Simulation summary

According to DFT-LDA, Pt2FeZr5 (100) (Pbam, No. 55) (slab thickness = 7.2 Å) has a density of states N(E) averaged over approximately E_F ± 0.2 eV of 0.688 states/eV per atom.
At the r2SCAN+rVV10 level, Ga2NiBa (001) (Cmcm, No. 63) (slab thickness = 7.1 Å) shows a density of states N(E) averaged over approximately E_F ± 0.2 eV of 0.564 states/eV per atom.
At the HSE12s level, the (10-10) surface of La3Pd2NiSn3 (P-62m) (19.7 Å film) shows a density of states N(E) averaged over approximately E_F ± 0.2 eV of 0.360 states/eV per atom.
At the DFT (PBEsol) level, PuPt (Cmcm) shows a density of states N(E) averaged over approximately E_F ± 0.2 eV of 3.707 states/eV per atom, an average v_F of 0.974 10⁵ m/s, a spin polarization near the Fermi level of 87.36 % and a maximum site-projected spin moment of 4.809 μB.
At the r2SCAN+SOC level, the (100) surface of SrMgPtGa2 (Imm2) (4.4 Å film) (remark: doubtful) shows a density of states N(E) averaged over approximately E_F ± 0.2 eV of 0.568 states/eV per atom.
According to DFT (PBEsol), MoV (311) (Fd-3m, No. 227) (slab thickness = 11.0 Å) has a density of states N(E) averaged over approximately E_F ± 0.2 eV of 0.946 states/eV per atom.
At the HSE06 hybrid DFT level, PdTiSi (10-10) (P-62m, No. 189) (slab thickness = 14.7 Å) shows a density of states N(E) averaged over approximately E_F ± 0.2 eV of 0.465 states/eV per atom.
According to r2SCAN meta-GGA, Ca2RhGeSn (C2/m) has a density of states N(E) averaged over approximately E_F ± 0.2 eV of 0.394 states/eV per atom.
At the HSE06 hybrid DFT level, the (110) surface of MoPd2 (Cmcm) (8.3 Å film) shows a density of states N(E) averaged over approximately E_F ± 0.2 eV of 0.652 states/eV per atom.
At the DFT (PBEsol) level, the (100) surface of ScAlGe (Cmcm) (7.9 Å film) shows a density of states N(E) averaged over approximately E_F ± 0.2 eV of 0.487 states/eV per atom.
According to DFT (PBEsol), a thin (101)-oriented layer of Sc2Sb (≈7 Å thick, Sc → Lu substitution at the outermost Sc sites) has a density of states N(E) averaged over approximately E_F ± 0.2 eV of 1.655 states/eV per atom.
According to HSE06 hybrid DFT, a thin (110)-oriented layer of Zn4AgLa5 (roughly 8 angstroms thick) has a density of states N(E) averaged over approximately E_F ± 0.2 eV of 0.640 states/eV per atom.
According to HSE06 hybrid DFT, AlCoRhRu (11-20) (P3m1, No. 156) (slab thickness = 5.4 Å) has a density of states N(E) averaged over approximately E_F ± 0.2 eV of 0.386 states/eV per atom, a spin polarization near the Fermi level of 9.26 % and a maximum site-projected spin moment of 2.359 μB.
According to DFT (PBEsol), GaZn2Ca3 (110) (P4/mmm, No. 123) (slab thickness = 5.1 Å) (remark: doubtful) has a density of states N(E) averaged over approximately E_F ± 0.2 eV of 0.756 states/eV per atom.
According to r2SCAN+SOC, Mo3Ti (110) (Fm-3m, No. 225) (slab thickness = 4.4 Å) (remark: doubtful) has a density of states N(E) averaged over approximately E_F ± 0.2 eV of 1.051 states/eV per atom.
According to DFT (PBEsol), the (100) surface of VW2GeSi5 (Fmm2) (9.0 Å film) has a density of states N(E) averaged over approximately E_F ± 0.2 eV of 0.713 states/eV per atom.